Simulation summary

compound & symmetry & case & functional & result \\
\hline
PtTe & P63mc & - & phonons alone in PBEsol, at 300 K & electron mean free path at 300 K 6.2 nm \\
sodium cuprate(III) & Cmcm & temperature: 300 & r2SCAN+U & lattice thermal conductivity along the most conductive direction at 300 K (BTE, r2SCAN+U) 33.10 W/m-K; average κ_L at 300 K without isotope scattering (r2SCAN+U, phonon BTE) 15.03 W/m-K; relative weight of four-phonon processes in the scattering of heat-conducting phonons at 300 K (r2SCAN+U Boltzmann transport) 13.8 %; MFP above which phonons contribute half of κ_L at 300 K from the Boltzmann transport equation with r²SCAN+U 16.9 nm; lattice thermal conductivity along the a axis at 300 K from the Boltzmann transport equation with r2SCAN+U 33.10 W/m-K; r2SCAN+U phonon thermal conductivity in the b direction at 300 K from the Boltzmann transport equation 5.01 W/m-K \\
NbMo2C2 & R-3m & - & r2SCAN meta-GGA & E_f -0.3 eV/atom \\
Mg6Se7 & P-3m1 & temperature: 300 & r2SCAN+rVV10 & lattice contribution to the thermal conductivity at 300 K, maximized over direction (Boltzmann equation, r2SCAN functional) 2.34 W/m-K; directionally averaged lattice thermal conductivity κ_l at 300 K for a monoisotopic composition (Peierls–Boltzmann equation, r2SCAN) 2.15 W/m-K; four-phonon (4ph) share of scattering among the phonons responsible for heat transport at 300 K from the Peierls–Boltzmann equation in r2SCAN 14.6 %; phonon MFP at 50% of cumulative κ_L at 300 K from the Boltzmann transport equation with r2SCAN 6.8 nm; r2SCAN phonon thermal conductivity in the a direction at 300 K from Boltzmann transport theory 2.34 W/m-K; r2SCAN lattice thermal conductivity κ_L in the b direction at 300 K from the phonon Boltzmann equation 2.34 W/m-K \\